DFT results

Task: estimate the r2SCAN result for Li₅NpN₄ in Immm.
Answer: 6d orbital population per Np atom (occupied states) 2.2, occupied Np 6d band center relative to the valence band maximum -3.22 eV, 5f orbital population per Np atom (occupied states) 3.8, occupied Np 5f band center relative to the valence band maximum -1.69 eV, 2p orbital population per N atom (occupied states) 4.1 and occupied N 2p band center relative to the valence band maximum -2.12 eV

Q: What does r2SCAN give for Rb₂K₅Au₅O₂ in Immm?
A: The 2p orbital population per O atom (occupied states) is 5.2 and the occupied O 2p band center relative to the valence band maximum is -1.74 eV.

Q: What does r2SCAN give for BaSrPd₄In₂ in P6̄m2?
A: The 5p orbital population per Ba atom (occupied states) is 6.0, the occupied Ba 5p band centre relative to E_F is -13.86 eV, the 4d orbital population per Pd atom (occupied states) is 9.5, the occupied Pd 4d band centre relative to E_F is -2.83 eV, the 5s orbital population per In atom (occupied states) is 1.4 and the occupied In 5s band centre relative to E_F is -5.87 eV.

Task: estimate the r2SCAN result for Ce3Rh2Ge2 in Pbcm.
Answer: 4s orbital population per Ge atom (occupied states) 1.3, occupied Ge 4s band centre relative to E_F -8.68 eV, 4p orbital population per Ge atom (occupied states) 2.8 and occupied Ge 4p band centre relative to E_F -2.48 eV

Task: estimate the r2SCAN result for Y₂MgSe₃ in I4/mmm.
Answer: 4d orbital population per Y atom (occupied states) 2.2, 4p orbital population per Se atom (occupied states) 4.9 and occupied Se 4p band centre relative to E_F -4.80 eV

Q: What does r2SCAN give for ScPt₂Si in Cmcm?
A: The 3d orbital population per Sc atom (occupied states) is 1.9, the occupied Sc 3d band centre relative to E_F is -2.67 eV, the 5d orbital population per Pt atom (occupied states) is 9.0, the occupied Pt 5d band centre relative to E_F is -4.10 eV, the 3p orbital population per Si atom (occupied states) is 3.0 and the occupied Si 3p band centre relative to E_F is -4.83 eV.

Task: estimate the r2SCAN result for Ca₂PtCu in P2₁/m.
Answer: 5d orbital population per Pt atom (occupied states) 9.5, occupied Pt 5d band centre relative to E_F -3.06 eV, 3d orbital population per Cu atom (occupied states) 9.9 and occupied Cu 3d band centre relative to E_F -2.83 eV

Task: estimate the r2SCAN result for Y₁₁Ir₄In₉ in Cmmm.
Answer: 5p orbital population per In atom (occupied states) 2.3 and occupied In 5p band centre relative to E_F -2.23 eV

Task: estimate the r2SCAN result for Sm(OH)2Cl in Pnma.
Answer: 5d orbital population per Sm atom (occupied states) 1.2, occupied Sm 5d band center relative to the valence band maximum -2.57 eV, 2p orbital population per O atom (occupied states) 4.9, occupied O 2p band center relative to the valence band maximum -2.53 eV, 1s orbital population per H atom (occupied states) 0.3 and occupied H 1s band center relative to the valence band maximum -5.25 eV

Task: estimate the r2SCAN result for TiNi₄Pt in P6/mmm.
Answer: 3d orbital population per Ti atom (occupied states) 2.9, occupied Ti 3d band centre relative to E_F -2.68 eV, 3d orbital population per Ni atom (occupied states) 8.8, occupied Ni 3d band centre relative to E_F -2.03 eV, 5d orbital population per Pt atom (occupied states) 9.0 and occupied Pt 5d band centre relative to E_F -4.28 eV

Task: estimate the r2SCAN result for Ca2Cu5Al5 in Pmmm.
Answer: 3d orbital population per Cu atom (occupied states) 9.7, occupied Cu 3d band centre relative to E_F -3.43 eV, 3p orbital population per Al atom (occupied states) 2.8 and occupied Al 3p band centre relative to E_F -3.10 eV

Q: What does r2SCAN give for BaSrP₂O₇ in Pnma?
A: The 5p orbital population per Ba atom (occupied states) is 5.9, the occupied Ba 5p band center relative to the valence band maximum is -9.74 eV, the 3p orbital population per P atom (occupied states) is 1.1, the occupied P 3p band center relative to the valence band maximum is -4.85 eV, the 2p orbital population per O atom (occupied states) is 5.1 and the occupied O 2p band center relative to the valence band maximum is -2.43 eV.

Task: estimate the r2SCAN result for Sc₅Ga₂Sb₂ in Cmce.
Answer: 3d orbital population per Sc atom (occupied states) 1.8, occupied Sc 3d band centre relative to E_F -1.89 eV, 4s orbital population per Ga atom (occupied states) 1.2, occupied Ga 4s band centre relative to E_F -6.56 eV, 4p orbital population per Ga atom (occupied states) 2.8 and occupied Ga 4p band centre relative to E_F -2.03 eV

Q: What does r2SCAN+rVV10 give for C15H14F2N2O in P21212?
A: The 2p orbital population per N atom (occupied states) is 3.8, the occupied N 2p band center relative to the valence band maximum is -4.82 eV, the 2p orbital population per F atom (occupied states) is 5.3 and the occupied F 2p band center relative to the valence band maximum is -5.77 eV.

Task: estimate the r2SCAN result for Er₆Co₂Ga in Immm.
Answer: 4p orbital population per Ga atom (occupied states) 2.6 and occupied Ga 4p band centre relative to E_F -1.73 eV

Task: estimate the r2SCAN result for LaIrGeP in P4/nmm.
Answer: 5d orbital population per La atom (occupied states) 2.0, 4f orbital population per La atom (occupied states) 0.2, occupied La 4f band centre relative to E_F -1.86 eV, 5d orbital population per Ir atom (occupied states) 8.1, occupied Ir 5d band centre relative to E_F -3.20 eV and 4s orbital population per Ge atom (occupied states) 1.3

Q: What does r2SCAN give for Na2Tl(CO3)(PO4) in P21/m?
A: The 6s orbital population per Tl atom (occupied states) is 0.8, the occupied Tl 6s band center relative to the valence band maximum is -6.51 eV, the 6p orbital population per Tl atom (occupied states) is 0.7, the occupied Tl 6p band center relative to the valence band maximum is -4.76 eV, the 2p orbital population per C atom (occupied states) is 1.4 and the occupied C 2p band center relative to the valence band maximum is -5.62 eV.

Q: What does r2SCAN+U+rVV10 give for Ra₂CuCl₆ in P2₁/c?
A: The 3d orbital population per Cu atom (occupied states) is 9.3, the occupied Cu 3d band center relative to the valence band maximum is -3.26 eV, the 3p orbital population per Cl atom (occupied states) is 5.7 and the occupied Cl 3p band center relative to the valence band maximum is -1.51 eV.

Q: What does r2SCAN give for BaTaH₇ in P2₁?
A: The 5p orbital population per Ba atom (occupied states) is 6.0, the occupied Ba 5p band center relative to the valence band maximum is -12.73 eV, the 5d orbital population per Ta atom (occupied states) is 4.0, the occupied Ta 5d band center relative to the valence band maximum is -3.36 eV, the 1s orbital population per H atom (occupied states) is 1.2 and the occupied H 1s band center relative to the valence band maximum is -3.50 eV.

Task: estimate the r2SCAN result for Ni₆Pt₅Ge in Immm.
Answer: 3d orbital population per Ni atom (occupied states) 8.8, occupied Ni 3d band centre relative to E_F -1.98 eV, 5d orbital population per Pt atom (occupied states) 9.0, occupied Pt 5d band centre relative to E_F -3.85 eV, 4s orbital population per Ge atom (occupied states) 1.5 and occupied Ge 4s band centre relative to E_F -9.98 eV

Q: What does r2SCAN+rVV10 give for C₇H₆O₂ in P2₁/c?
A: The 2p orbital population per C atom (occupied states) is 2.7, the occupied C 2p band center relative to the valence band maximum is -4.77 eV, the 1s orbital population per H atom (occupied states) is 0.7, the occupied H 1s band center relative to the valence band maximum is -5.90 eV, the 2p orbital population per O atom (occupied states) is 4.6 and the occupied O 2p band center relative to the valence band maximum is -4.16 eV.

Task: estimate the r2SCAN result for La₂RhIr in Amm2.
Answer: 5d orbital population per La atom (occupied states) 2.1, occupied La 5d band centre relative to E_F -2.17 eV, 4f orbital population per La atom (occupied states) 0.2, occupied La 4f band centre relative to E_F -1.57 eV, 4d orbital population per Rh atom (occupied states) 8.4 and occupied Rh 4d band centre relative to E_F -1.95 eV

Task: estimate the r2SCAN+rVV10 result for PtTe₂ in P6₃mc.
Answer: 5d orbital population per Pt atom (occupied states) 8.7, occupied Pt 5d band centre relative to E_F -4.47 eV, 5s orbital population per Te atom (occupied states) 1.9, occupied Te 5s band centre relative to E_F -12.07 eV, 5p orbital population per Te atom (occupied states) 4.1 and occupied Te 5p band centre relative to E_F -3.83 eV

Task: estimate the r2SCAN result for Y₂PdGe₆ in Amm2.
Answer: 4d orbital population per Y atom (occupied states) 2.1, occupied Y 4d band centre relative to E_F -2.74 eV, 4d orbital population per Pd atom (occupied states) 9.2, occupied Pd 4d band centre relative to E_F -4.34 eV, 4s orbital population per Ge atom (occupied states) 1.4 and occupied Ge 4s band centre relative to E_F -8.72 eV

Q: What does r2SCAN give for Sc₂FeGa₃ in P1̄?
A: The 4p orbital population per Ga atom (occupied states) is 2.5 and the occupied Ga 4p band centre relative to E_F is -2.96 eV.

Q: What does r2SCAN+rVV10 give for C₁₅H₈F₂O in Pmn2₁?
A: The 2p orbital population per F atom (occupied states) is 5.3 and the occupied F 2p band center relative to the valence band maximum is -6.32 eV.

Q: What does r2SCAN give for IrBe₅ in F4̄3m?
A: The 5d orbital population per Ir atom (occupied states) is 7.9 and the occupied Ir 5d band centre relative to E_F is -2.98 eV.

Q: What does r2SCAN give for Mg₃PtAg₂ in P3̄m1?
A: The 5d orbital population per Pt atom (occupied states) is 9.5, the occupied Pt 5d band centre relative to E_F is -3.13 eV, the 4d orbital population per Ag atom (occupied states) is 9.9 and the occupied Ag 4d band centre relative to E_F is -5.47 eV.

Task: estimate the r2SCAN+rVV10 result for CuAlP₂Se₆ in R3.
Answer: 3d orbital population per Cu atom (occupied states) 9.8, occupied Cu 3d band center relative to the valence band maximum -1.45 eV, 3p orbital population per Al atom (occupied states) 1.8, 3p orbital population per P atom (occupied states) 3.0, 4p orbital population per Se atom (occupied states) 4.4 and occupied Se 4p band center relative to the valence band maximum -2.75 eV

Q: What does r2SCAN+rVV10 give for Na₂Bi₂PaSe₆ in C2/m?
A: The 6s orbital population per Bi atom (occupied states) is 2.0, the occupied Bi 6s band center relative to the valence band maximum is -11.18 eV, the 6p orbital population per Bi atom (occupied states) is 2.2, the 6d orbital population per Pa atom (occupied states) is 2.4, the 5f orbital population per Pa atom (occupied states) is 1.8 and the occupied Pa 5f band center relative to the valence band maximum is -0.98 eV.

Task: estimate the r2SCAN result for ZrFe4Ge6 in I-42m.
Answer: 4p orbital population per Ge atom (occupied states) 2.7 and occupied Ge 4p band centre relative to E_F -3.83 eV

Task: estimate the r2SCAN result for Sr₂CaNi₇B₂ in R3̄m.
Answer: 3d orbital population per Ni atom (occupied states) 8.9, occupied Ni 3d band centre relative to E_F -1.93 eV, 2p orbital population per B atom (occupied states) 2.9 and occupied B 2p band centre relative to E_F -4.25 eV